DFT results

When a Bi atom occupying a Sn lattice site (BiSn) (site 1 of 2) in HfSn₃O₈ (space group Cmmm) (1/6 substitution) is calculated with rSCAN (remark: doubtful), the computed widest DOS gap near the Fermi level EF is 1.167 eV. When an Al atom occupying a Si lattice site (AlSi) (site 2 of 2) in GeSi₃O₈ (space group Cmmm) (1/6 substitution) is calculated with DFT (PBEsol), the computed widest DOS gap near the Fermi level EF is 3.837 eV and the computed energy gap between occupied and unoccupied states is 0.000 eV. We ran r2SCAN meta-GGA on WMoO6 (space group P4/n) and found that its computed widest DOS gap near the Fermi level EF is 1.189 eV and its computed energy gap between occupied and unoccupied states is 1.189 eV. We ran WC on zinc-blende SiGe (space group F-43m) and found that its computed widest DOS gap near the Fermi level EF is 0.532 eV and its computed energy gap between occupied and unoccupied states is 0.532 eV. Experiment gives Si0.5Ge0.5 (alloy, amorphous) an optical gap of 1.43 eV (film, hydrogenated a-Si,Ge:H, about 50 at.% Ge, magnetron sputtered, Tauc plot). We ran HSE06+D3(BJ) on the neutral O vacancy (VO) (next to 3 Al and 1 Cu) in Cu₂InAlO₄ (space group P3̄m1) (32-site supercell) and found that its computed widest DOS gap near the Fermi level EF is 1.464 eV and its computed energy gap between occupied and unoccupied states is 1.464 eV. When a neutral O vacancy (next to 1 Si) in Sn2GeSiO8 (space group Cmmm) (24-atom cell) is calculated with DFT (PBE), the computed widest DOS gap near the Fermi level EF is 1.336 eV and the computed energy gap between occupied and unoccupied states is 1.336 eV. We ran DFT (PBEsol) on the neutral Ga vacancy (VGa) (next to 4 As) in Ga₂Al₂As₃Sb (space group R3m) (32-site supercell) and found that its computed widest DOS gap near the Fermi level EF is 0.340 eV and its computed energy gap between occupied and unoccupied states is 0.000 eV. When a neutral Si vacancy (site 1 of 2) in SnSi3O8 (space group Immm) (48-atom cell) is calculated with r2SCAN meta-GGA, the computed widest DOS gap near the Fermi level EF is 4.294 eV and the computed energy gap between occupied and unoccupied states is 0.000 eV.